Formula, Symmetry, System, Method, Remark, Conduction-band effective mass [mₑ]
Ti3SiO8, "C2/m, #12", -, DFT (PBEsol), doubtful, 0.92
Y3Sc2GaN6, "P3m1, #156", +1.6% biaxial strain in the (11-20) plane, DFT (PBEsol), doubtful: the gap is so narrow that the bands may be inverted, 0.22
KLaSn2O6, "P4/mmm, #123", +3% uniaxial strain along [001], DFT (PBEsol), -, 0.20
ordered Sn0.5Si0.5O2, "C2, #5", +3% biaxial strain in the (100) plane, DFT (PBE), -, 0.62
ordered InTe0.5Se0.375S0.125, -, "sheet, +3% biaxial strain in its plane", GLLB-SC, -, 0.21
Na5AgTe3, "P-62m, #189", -, DFT (PBEsol), -, 0.17
HfO2, "P4_2/nmc, #137", "-1.5% biaxial strain in the (001) plane, other dimensions held", SCAN, -, 0.86
Y2CdSe4, "Fd-3m, #227", at 0.5 GPa, RPBE, -, 0.17